Simulation summary

SnGeSi$_4$ (Cm, monoclinic), (010) facet, H-capped slab of thickness 8.0 Å
functional: WC
calculated E$_{gap}$: 1.2 eV

orthorhombic tridymite (silicon dioxide) (C222$_1$, orthorhombic), (110) facet, 8.7 Å slab
functional: LDA
calculated E$_{gap}$: 5.2 eV
experiment: bulk SiO2 (α-quartz, P3121): band gap 8.9 eV

InGaPAs (R3m, rhombohedral), (11$\bar{2}$0) facet, 4.1 Å slab
functional: HSE06@PBE
calculated E$_{gap}$: 2.4 eV

AuNiSn (I4/mmm, tetragonal), (001) facet, 12.5 Å slab
functional: r2SCAN
calculated E$_{gap}$: 0.0 eV